DFT results

At the r2SCAN+rVV10 level, a single Au adatom on bare α-quartz SiO2(0001), closed by siloxane bridges (remark: this method missed its lab check on metal adatoms) shows an adatom binding energy relative to the free atom (negative = bound) of -0.277 eV.
According to hybrid DFT (HSE06), (O2)_i in a-InGaZnO4 (3 K/ps quench) (at the edge of a void, settling at charge 0 as a triplet O2 molecule attached by a 2.58 Å O–In bond, the remaining O having zero metal coordination) (remark: a learned potential made the glass; not checked against measurements, and a related check on crystals missed; one site in one model) has a (-2/0) CTL below the CBM of 0.81 eV, a (-1/0) CTL below the CBM of 0.96 eV and a (-2/-1) CTL below the CBM of 0.66 eV.